DFT results

trigonal YGa3Al2 (11-20) surface [P-3m1], t_film = 11.3 Å
functional: r²SCAN
density of states within about 0.2 eV of the Fermi level: 0.485 states/eV per atom

tetragonal Ru2NiCuAl4 (100) surface [I4mm], t_film = 8.0 Å
functional: r²SCAN+rVV10
density of states within about 0.2 eV of the Fermi level: 0.506 states/eV per atom

D019 Ti3Sn (10-10) surface [P6_3/mmc], t_film = 5.1 Å
functional: r²SCAN
density of states within about 0.2 eV of the Fermi level: 1.749 states/eV per atom

Ca, (0001) film, t ≈ 13 Å, outermost Ca atoms replaced with Cd
functional: EV93
density of states within about 0.2 eV of the Fermi level: 0.934 states/eV per atom

Ti5Te4 [I4/m], (110) surface, 14.3 Å film
functional: HISS
density of states within about 0.2 eV of the Fermi level: 0.454 states/eV per atom

Ag5Sn [Cmmm], (100) surface, 6.3 Å film
functional: WC
density of states within about 0.2 eV of the Fermi level: 0.366 states/eV per atom

Y2Pd2In [P4/mbm], (100) surface, 15.3 Å film
functional: r²SCAN+SOC
density of states within about 0.2 eV of the Fermi level: 0.569 states/eV per atom

CrB-type ScSi (100) surface, t_film = 4.0 Å
functional: r²SCAN+D3(BJ)-ATM
density of states within about 0.2 eV of the Fermi level: 0.622 states/eV per atom

W4B3, (010) film, slab thickness of about 8 Å
functional: GGA-PBEsol
density of states within about 0.2 eV of the Fermi level: 0.571 states/eV per atom

orthorhombic MgY3Ir2RhZn2 (010) surface [Amm2], t_film = 12.3 Å
functional: r²SCAN
density of states within about 0.2 eV of the Fermi level: 0.337 states/eV per atom

tetragonal Fe2CoPd3 [P4/mmm]
functional: HSE12s
density of states within about 0.2 eV of the Fermi level: 0.305 states/eV per atom
spin polarisation near the Fermi level: -39.36 %
largest spin moment on one atom: 3.599 μB

tetragonal TiNiGe2 (100) surface [P4/nmm], t_film = 7.4 Å
functional: GGA-PBEsol
density of states within about 0.2 eV of the Fermi level: 0.830 states/eV per atom